r2SCAN with HSE06 band edges + a hydrogenic model with r2SCAN's band mass predicts that an Al interstitial in MgO (magnesium oxide) (under the most favourable growth conditions for the dopant, Δμ_Al = 0 eV relative to the elemental phase) (remark: a lower state may be missing; not checked against measurements) has a defect formation energy ΔH_D,q (q = 0, E_F = E_V) of 11.72 eV.
harmonic transition-state theory on rev-vdW-DF2 gives the reaction cyclo[CH2CH2CH2CHCHCH]* → chd* + H* on Si-terminated C54-TiSi2(111) (chd: 1,3-cyclohexadiene) (remark: this method missed its lab check on barriers) a log10(k_f/s⁻¹) at 200 °C of 4.7, a log10(k_f/s⁻¹) at 300 °C of 6.2, a log10(k_f/s⁻¹) at 400 °C of 7.3 and a log10(k_rev/s⁻¹) at 300 °C, per site at unit coverages of 9.4.
harmonic transition-state theory on r2SCAN+rVV10//rev-vdW-DF2 predicts that the elementary step CHCCHCCH* + * → CHCCHCC* + H* on Ru(0001) (remark: the same calculation in rev-vdW-DF2 missed its lab check on barriers) has a log10(k_f/s⁻¹) at 200 °C of 5.3, a log10(k_f/s⁻¹) at 300 °C of 6.7, a log10(k_f/s⁻¹) at 400 °C of 7.7 and a log10(k_rev/s⁻¹) at 300 °C, per site at unit coverages of 6.0.
DLPNO-CCSD(T)/CBS//B3LYP-D4 plus ωB97M-V/SMD solvation predicts that OH⁻ attack on GeH3-H in water leading to Ge–H cleavage (3 additional explicit waters, etchant concentration 1 mol/L, direct mechanism with no adduct formation, alternative to the lowest-energy path located) (remark: this method missed its lab check; ωB97M-V's barriers for Ge and SiGe are far above those from measured etch rates) has a free energy of activation ΔG_act (25 °C, max. rise from reactants or any prior minimum) of 147.9 kJ mol⁻¹.
r2SCAN predicts that polar orthorhombic (Pca21) Hf0.5Zr0.5O2 with Y on 6.25% of the cation sites and compensating vacancies on 1.56% of the O sites ((111) film at -2% biaxial strain, one quasi-random Hf15Zr15Y2O63 cell, uniform polarization reversal through the tetragonal structure) (remark: not checked against measurements) has a polarisation switching barrier of 43.4 meV per formula unit, a total energy change on polarization reversal with the dopant configuration frozen of 20.2 meV per formula unit and a half the switched polarization along c of 50.2 μC/cm².
HSE06-D3(BJ)//r2SCAN+rVV10 gives a full inhibitor layer of 1,2,4-triazole (bound by triazole + OH* → C2H2N3* + H2O) on OH-terminated amorphous HfO2 (6.7 OH nm⁻²) (1.19 nm² supercell, coverage of 4.2 molecules/nm²) (remark: r2SCAN+rVV10 missed its lab check on layers' densities and losses; one patch of a glass that a learned potential made) an average ΔE of reaction per molecule of -0.42 eV and a ΔE_r of re-attaching the weakest-held molecule of -0.19 eV.
r2SCAN+rVV10 predicts that the reaction [C4H10O3P]H* + Hf(OtBu)4 → [C4H10O3P]Hf(OtBu)3* + tBuOH (Hf(OtBu)4 = tetrakis(tert-butoxo)hafnium) at a full inhibitor layer of butylphosphonic acid (bound by BuPO3H2 → PC4H10O3* + ½ H2; 5.4 per nm²), less one molecule per cell, on bare W(110) (1.48 nm² cell) (remark: not checked against measurements; a higher saddle may lie on the way; an inhibitor lifts off the surface, over an unknown barrier; an unconfirmed saddle; the reference layer relaxed to a lower form) has an E_TS relative to the separated reactants of 0.57 eV and a ΔE‡ (from the adsorbed state) of 1.43 eV.
r2SCAN + T-matrix and Boltzmann transport predicts that a Be dopant on a C site in 3C-silicon carbide in F-43m (q = +4, Be displaced from the lattice site on relaxation, similar to a vacancy–interstitial complex, without phonon–carrier scattering) (remark: this method missed its lab check on dopants that give free carriers; the defect's scattering is probably a little low; may not be converged in the phonon mesh) has a lattice thermal conductivity at 300 K for a defect concentration of 1 × 10¹⁷ cm⁻³ of 503 W/(m·K), a phonon thermal conductivity at 300 K and a defect density of 1 × 10¹⁸ cm⁻³ of 490 W/(m·K), a κ_lat(300 K) at a defect concentration of 1×10¹⁹ cm⁻³ of 405 W/(m·K), a lattice thermal conductivity (LTC) with 1 × 10^20 defects/cm^3 at T = 300 K of 231 W/(m·K) and a lattice thermal conductivity (LTC) with 1 × 10^21 defects/cm^3 at T = 300 K of 103 W/(m·K).
HSE06-D3//r2SCAN+rVV10 predicts that octafluorocyclobutane adsorbed on bare anatase TiO2(101) (coverage 0.86 per nm², intact) (remark: not checked against measurements) has an adsorption energy, negative when adsorption is favourable of -0.41 eV.
ωB97X-D3(BJ) predicts that the gas-phase TS connecting the reactants SiCl3(CH2CH2CH3) and cyclo[OSiH2OSiH2OSiH2OSiH2] with the product SiCl2(CH2CH2CH3)(OSiH2OSiH2OSiH2OSiH2Cl) (singlet path; second reactant: a molecular model of a siloxane ring of four Si; surface modeled: silica) has a Si···Cl separation in the bond undergoing cleavage of 2.64 Å, a Mayer bond order for the Si-Cl bond being cleaved of 0.37, a Si···O separation in the bond undergoing cleavage of 1.83 Å, a Mayer bond order for the Si-O bond being cleaved of 0.63, a Si-O distance (forming bond) of 1.74 Å and a Mayer's bond order for the nascent silicon-oxygen bond of 0.84.
dielectric-dependent range-separated hybrid r2SCAN gives h-BN (monolayer, freestanding) with C_B and an adjacent H adatom (remark: a charge is only barely stable) a q at E_F = E_VBM + E_g/2 of 0.00 e, a maximum stable defect charge q_max of 2 e and a lower limit of the stable charge-state range of -1 e.
r2SCAN-D4//rev-vdW-DF2 predicts that solid Pb(Me)4 (molecular crystal, space group Pa-3, 8 formula units per primitive cell) (remark: the same calculation in rev-vdW-DF2 missed its lab check on differences between like compounds; the crystal has an imaginary mode) has a static sublimation energy without vibrational contributions of 52.6 kJ mol⁻¹, a ΔH_sub(298 K) of 45.1 kJ mol⁻¹ and a van der Waals (D4) contribution to the static-lattice sublimation energy of 32.7 kJ mol⁻¹.
harmonic transition-state theory on optB88-vdW//rev-vdW-DF2 gives the reaction Ni(Cp)* → Ni(cyclo[CCHCHCHCH])* + H* on Al/Ni-terminated NiAl(110) precovered with 3.2 I per nm² (slab area 0.94 × 10⁻¹⁴ cm² per cell) (remark: the same calculation in rev-vdW-DF2 missed its lab check on clean surfaces' barriers; the barrier may be too high, as the path starts above the reactants' lowest state) a log10(k_f/s⁻¹) at 200 °C of -8.4, a log10(k_f/s⁻¹) at 300 °C of -4.7, a log10(k_f/s⁻¹) at 400 °C of -2.1 and a log10(k_rev/s⁻¹) at 300 °C, per site at unit coverages of 4.2.
r2SCAN gives interstitial H in amorphous InGaZnO4 (cooling rate of 3 × 10¹² K/s) (Ga–H–Zn bridge in charge state -1, Ga–H 1.58 Å, H–Zn 2.00 Å, min. H···O separation 2.42 Å) (remark: a learned potential made the glass; this method's wavenumbers just missed their lab check) an ω_max of H (harmonic) of 1870 cm^-1 and a Q_B(H) of -0.42 e.
HSE06 gives a Tc dopant on a Si site in alpha-quartz silica in P3221 (most stable geometry for each charge state) (remark: the spin is unsure; the supercell may bias an open shell's anisotropy; not checked against measurements) a formation energy relative to the unstrained crystal at -1.5% hydrostatic volume strain, defect charge 0 of 38 meV, a formation energy relative to the unstrained crystal at +1.5% hydrostatic volume strain, defect charge 0 of -36 meV, a strain-induced shift in formation energy under -2% in-plane biaxial strain on (001), charge state q = 0 of 42 meV, a strain-induced shift in formation energy under +2% in-plane biaxial strain on (001), charge state q = 0 of -33 meV, a ΔE_form (-1% strain, uniaxial stress ∥ [100], q = 0, most stable orientation) of 4 meV and a ΔE_form (+1% strain, uniaxial stress ∥ [100], q = 0, most stable orientation) of -12 meV.
scalar-relativistic r2SCAN predicts that a single gas-phase pair of neutral He atoms (lowest electronic state found, classical scattering by the repulsive part of the potential, He striking He at rest, by laboratory energy) (remark: this method missed its lab check on noble gases' repulsion below 80 eV) has a nuclear contribution to the stopping cross section at 200 eV of 30.7 eV Å² and a nuclear contribution to the stopping cross section at 600 eV of 24.8 eV Å².
detailed balance with unit sticking on rev-vdW-DF2 predicts that Pt(111) with adsorbed CH3NNH (remark: this method missed its lab check on binding energies) has a log10 of the desorption rate constant in s⁻¹ at 200 °C of 0.3, a log10 of the desorption rate constant in s⁻¹ at 300 °C of 3.2 and a log10 of the desorption rate constant in s⁻¹ at 400 °C of 5.2.
PBEsol gives wurtzite-type GaN with yttrium substituted on 33.3% of the cation sites ((0001) epitaxial film, biaxial strain of +2%, alloy modelled by one Ga32Y16N48 SQS, spatially uniform P reversal passing through hexagonal BN-like layers) a half the switched polarization along c of 95.2 μC/cm².
r2SCAN predicts that Ni3Al (trinickel aluminide) in Pm-3m (remark: run without spin, though r2SCAN would give the crystal moments) has a bulk modulus from uniform scaling of the cell at fixed fractional coordinates of 203 GPa.
HSE06 on r2SCAN geometries predicts that an O atom (bonded to 1 In and 3 Zn; 3.03 Å from the defect) at an O vacancy (charge 0; the missing O was bonded to 1 In and 3 Zn; nearest metals In at 1.5 Å, Zn at 1.7 Å, Zn at 2.4 Å, Zn at 2.4 Å and In at 3.4 Å) in In-Zn-O in the amorphous phase (In:Zn at. ratio 1:1) (remark: such values missed their lab check; a learned potential made the glass) has a ¹⁷O quadrupolar coupling constant C_Q of -2.44 MHz.
PBEsol (partly with r2SCAN force constants) + T-matrix gives F on C's site in C in Fd-3m (charge +1) (remark: not checked against measurements; from a small supercell, whose images affect the defect strongly) a frequency of resonant phonon scattering of 6.6 THz.
PBE0-D3(BJ)//ωB97X-D3(BJ) predicts that the gas-phase dissociation AlMe2F → AlMeF + CH3 (remark: not checked against measurements) has a 0 K bond dissociation energy of 3.41 eV.
r2SCAN on r2SCAN+rVV10 geometries predicts that a Zr atom (bonded to 4 N, and to O of the surface) of intact adsorbed Zr(NEtMe)4 on hydroxylated α-Al2O3(0001), with 15.3 bridging OH per nm² (coverage 0.73 per nm²) has a ground-state QTAIM charge of Zr of 2.36 e, a Bader atomic charge q(Zr) in the core-hole final state, hole charge counted of 2.25 e and a ΔN_Bader of the adsorbate (core-hole state minus ground state, overestimates charge transfer) of 0.13.
ωB97X-D3(BJ) predicts that gaseous In(acac)3⁻ (doublet, anion of: tris(acetylacetonato)indium) has a ZPE correction of 9.136 eV.
r2SCAN + Boltzmann transport with a constant mean free path gives LuNi2Al3 in P6/mmm (r2SCAN structure) (remark: not checked against measurements) a three-axis-averaged transverse orbital Δρ/ρ(0) at Bℓ = 100 T nm (ℓ the mean free path) of 5.6 %, a three-axis-averaged transverse orbital Δρ/ρ(0) at Bℓ = 1000 T nm (ℓ the mean free path) of 100 %, a three-axis-averaged longitudinal orbital magnetoresistance at Bλ = 100 T·nm of 2.5 % and a three-axis-averaged longitudinal orbital magnetoresistance at Bλ = 1000 T·nm of 31 %.
r2SCAN gives an O atom (bonded to 2 In and 1 Ga; 3.73 Å from the defect) at an O vacancy holding one H (charge -1; as H on metal; the missing O was bonded to 3 In and 1 Ga; nearest metals Ga at 1.4 Å, In at 2.0 Å, In at 2.5 Å, In at 3.6 Å and Ga at 3.9 Å) in amorphous In-Ga-Zn oxide (In:Ga:Zn = 3:1:1) (remark: such values missed their lab check; a learned potential made the glass; metals trap two of the electrons, and in HSE06 such forms are almost never as stable as charge +1) a ¹⁷O quadrupolar coupling constant C_Q of 5.34 MHz and an electric-field-gradient (EFG) asymmetry η of 0.37.
r2SCAN predicts that an O atom (of a hydroxyl; neighbours Zn at 2.05 Å (which has 4 O), In at 2.16 Å (6 O), In at 2.16 Å (6 O); H at 1.015 Å; 1.01 Å from the defect) at interstitial H (charge +1; as a hydroxyl; nearest metals Zn at 2.2 Å, Zn at 2.3 Å, In at 2.7 Å, In at 2.7 Å and In at 2.8 Å) in In-Ga-Zn oxide (amorphous, 4:1:1 metal atomic ratio) (remark: such values missed their lab check; a learned potential made the glass; includes a lasting rearrangement of the glass) has a ¹⁷O quadrupolar coupling constant C_Q of -3.78 MHz and an electric-field-gradient (EFG) asymmetry η of 0.27.
PBE0-D3(BJ)//ωB97X-D3(BJ) gives the gas-phase dissociative electron attachment e⁻ + NbCl4(SMe) → NbCl4⁻ + SMe (remark: not checked against measurements) a thermochemical threshold at 0 K of -0.49 eV.
r2SCAN + Boltzmann transport with a constant mean free path predicts that La4MgIr in F-43m (r2SCAN-relaxed structure) (remark: not checked against measurements) has a three-axis-averaged transverse orbital Δρ/ρ(0) at Bℓ = 100 T nm (ℓ the mean free path) of 3.0 %, a three-axis-averaged transverse orbital Δρ/ρ(0) at Bℓ = 1000 T nm (ℓ the mean free path) of 88 %, a three-axis-averaged longitudinal orbital magnetoresistance at Bλ = 100 T·nm of 1.1 % and a three-axis-averaged longitudinal orbital magnetoresistance at Bλ = 1000 T·nm of 14 %.
r2SCAN gives V substituting for Al at the (111) coherent twin boundary in Al (aluminum) in Fm-3m a d_min(V–X) at the site nearest the fault plane, X = any neighboring atom of 2.782 Å, a d_NN(V) far from the fault of 2.775 Å and a defect relaxation volume away from the fault, in the bulk-like region of -3.1 Å^3.
PBEsol predicts that He hopping between interstitial positions in Rh (rhodium) (path: the lowest for long-range travel) (remark: it may have changed its form; this method missed its lab check) has a lowest migration barrier over all orientations under -2% biaxial strain in the (111) plane of 0.145 eV and a lowest migration barrier over all orientations under +2% biaxial strain in the (111) plane of 0.106 eV.
rev-vdW-DF2//r2SCAN+rVV10 predicts that F2 adsorbed on bare Si0.5Ge0.5(100), with buckled dimers (p(2×2)) (coverage 0.82 per nm², reacted: split into 2 × F (on Si), 1 F-F bond opened) (remark: the same calculation in r2SCAN+rVV10 missed its lab check; one random arrangement of the alloy) has an E_ads for reactive adsorption from the gas phase (negative if exothermic) of -8.65 eV.